Simulation summary

At the HISS level, interstitial Ag in alpha-quartz SiO2 (P3221) (net spin 0 μB at charge +1 and 1 μB at charge 0) (remark: one charge is never the lowest (negative U); one vibration describes it poorly; such values missed their lab check) shows a S (q = +1, from the q = 0 geometry) of 160, an effective harmonic phonon energy of the q = +1 potential energy curve in the +1/0 configuration coordinate diagram of 14 meV, a S (q = 0, from the q = +1 geometry) of 79, an effective harmonic phonon energy of the q = 0 potential energy curve in the +1/0 configuration coordinate diagram of 13 meV and an emission FWHM at 0 K for hole capture in charge state 0 of 0.59 eV.

At the CCSD(T)//ωB97X-D3(BJ) level, the gas-phase dissociative electron attachment e⁻ + WO3 → WO2⁻ + O (remark: not checked against measurements; spin-contaminated) shows a thermodynamic threshold energy at 0 K of 4.05 eV.

At the PBEsol with a finer k-mesh on r2SCAN+rVV10 geometries level, a shorted MIM capacitor with a wurtzite AlN(0001) dielectric and Pt(110) electrodes (8 cation layers thick, fcc Pt strained to match the film, abrupt interfaces, single domain) (remark: the same calculation in r2SCAN+rVV10 missed its lab check; an electrode reconstructed; includes any change in the interface's bonding) shows a switching-induced shift of the electron injection barrier (P away from minus toward the electrode) of 0.12 eV.

According to r²SCAN, a Mg atom occupying a Ga lattice site adjacent to H at an interstitial site in monoclinic gallium oxide (charge 0, on the Ga site with 6 O at 1.94 to 2.07 Å, atom: Mg with 6 O at 1.97 to 2.19 Å, part of the defect) has a Mg Bader charge q (ground state) of 1.69 e.

According to r2SCAN-D4//ωB97X-D3(BJ), the gas-phase dissociation MgCl(OMe) → MgCl + OCH3 (remark: not checked against measurements) has an energy required to break the bond at T = 0 K of 3.76 eV.

At the PBE0-D3(BJ)/SMD//B3LYP-D4 level, the aqueous reaction in which H2O2 combined with HCl oxidizes the silicon–silicon bond of Si(SiH3)F2-SiH3 (a molecular model of silicon) (stepwise oxidation by 1 molar preassociated etchant with 3 added explicit waters) (remark: this method missed its lab check) shows a Gibbs energy change ΔG for forming the prereaction complex from the separated reactants at 25 °C of 21.1 kJ/mol, a G_rel of the intermediate (adduct, 25 °C, separated reactants as reference) of 53.0 kJ/mol, a relative Gibbs energy of TS2 at 25 °C (forming Si-O, breaking Si-Si and O-O, transferring H, separated reactants = 0) of 70.5 kJ/mol and a product-complex free energy at 25 °C, referenced to the free reactants of -514.9 kJ/mol.

At the scalar-relativistic CCSD(T) level, the beryllium–zinc neutral-atom pair in isolation (lowest electronic state found, classical scattering, repulsive part of the potential, vs. center-of-mass energy) (remark: not checked against measurements; less sure, as one determinant describes the pair poorly) shows a momentum-transfer cross section at 100 eV of 1.80 Å², a momentum-transfer cross section at 300 eV of 0.952 Å², a momentum-transfer cross section at 1000 eV of 0.397 Å² and a momentum-transfer cross section at 3000 eV of 0.156 Å².

According to r²SCAN, a Zn atom (neighbours O at 1.96, 1.97, 1.97 and 1.98 Å; nearest metal Zn at 2.72 Å) in amorphous indium gallium zinc oxide with an atomic ratio of In:Ga:Zn = 2:1:3 (defect-free quenched configuration #1) (remark: not checked against measurements; a learned potential made the glass) has an initial-state Zn 1s core-level binding energy shift relative to the Zn average in the defect-free film of 0.16 eV.

According to r2SCAN+rVV10, Au_1 on clean ZrN(100) (unreacted with the surface) (remark: this method missed its lab check) has an E_bind vs. free atom (> 0 if bound) of 3.52 eV.

According to HSE06 ΔSCF on r2SCAN+rVV10 geometries, a surface N atom (bonded to H and Al, and to Hf of the adsorbate; accepting an H bond from N; level with the adsorbate-free surface's top heavy atom) beside the adsorbed product of the step N-H* + Hf(NMe2)4 → N-Hf(NMe2)3* + HNMe2 on AlN (10-10) face with all top aluminum sites singly occupied by NH2 and all top nitrogen sites singly occupied by hydrogen (surface coverage 1.08 nm⁻²) (remark: its lab check passed, but had no case like this; the product may have lower forms) has a N 1s BE (vs. E_vac of the adsorbate-free surface, one-point calibration to experiment) of 400.15 eV and a ΔE_B(N 1s) relative to the substrate line of -0.79 eV.

According to r2SCAN-D4//ωB97X-D3(BJ), the gas-phase dissociation GaH(OtBu) → Ga(OtBu) + H (remark: not checked against measurements) has an energy required to break the bond at T = 0 K of 1.21 eV.

At the DD-PBE0 on HSE06 geometries level, an Al atom occupying an In lattice site in bixbyite indium oxide (charge +1, spin 1/2, on the In site with 6 O at a mean 2.19 Å, about C2 symmetry, nucleus: In with 6 O at 2.16 to 2.33 Å, 2.33 Å from the atom with the most spin, mean of 2 alike) shows an indium-115 quadrupole coupling constant eQV_zz/h of 180 MHz and an atomic spin population (Voronoi partitioning) of -0.004 electrons.

According to r2SCAN+rVV10, an N atom (in H3N2; bonded to 2 H and N, and to Mo of the surface) of the adsorbed product of the step N2H4 → NHNH2* + H* (N2H4 dissociates at a bond to H) on Mo(110)-(2×1)-O (θ = 1/2, 3-fold hollow sites) (surface coverage 0.89 nm⁻²) (remark: the product may have lower forms) has an interatomic distance between bonded N and H atoms of 1.02 Å, an internuclear distance of the nitrogen-nitrogen bond of 1.43 Å, a bond length between adsorbate N and surface Mo of 2.28 Å and a perpendicular height above the outermost heavy atom of the adsorbate-free substrate of 1.0 Å.

At the r2SCAN+rVV10 level, SiH2(NMe2)2 adsorbed on bare Ir(111) (coverage 0.98 per nm², reacted: split into SiC4H12N2 (on Ir) and 2 × H (on Ir), 2 Si-H bonds opened) (remark: this method missed its lab check; other products may be lower) shows a reactive adsorption energy E_ads vs. gas-phase adsorbate (more negative = stronger binding) of -4.29 eV.

At the HSE06 ΔSCF on r2SCAN geometries level, a Ga atom (neighbours O at 1.84, 1.84 and 1.84 Å; H at 1.65 Å; nearest metal Zn at 2.87 Å; 1.65 Å from the defect) at an O vacancy holding one H (charge -1; as H on metal; the missing O was bonded to 1 In, 1 Ga and 1 Zn; nearest metals Ga at 1.8 Å, Zn at 2.1 Å, In at 2.3 Å, Zn at 2.9 Å and Zn at 3.2 Å) in a-InGaZnO4 (low density, 5.24 g/cc) (remark: not checked against measurements; a learned potential made the glass; it may ionize in a larger cell; metals trap two of the electrons, and in HSE06 such forms are almost never as stable as charge +1; without the cell's charged background, about 0.2 eV higher per unit of positive charge) shows a Ga 2p core-level binding energy shift relative to the Ga average in the defect-free film of 0.12 eV.

According to r²SCAN, Al on Si's site next to a vacancy of N in β-Si3N4 (P63/m) (charge 0, on the N site with 3 Si at 1.73 Å) (remark: the vacancy's electrons may be shared out unevenly) has an average Bader charge of 3 N atoms 2.2 Å from the defect center of -2.32 e, a q_Bader(Si) for one atom 2.2 Å from the defect center of 2.24 e, a q_Bader(Si) for one atom 2.3 Å from the defect center of 2.29 e, a q_Bader(N) for one atom 2.7 Å from the defect center of -2.29 e, an average Bader charge of 2 N atoms 3.0 Å from the defect center of -2.31 e and an average Bader charge of 2 Si atoms 3.1 Å from the defect center of 3.09 e.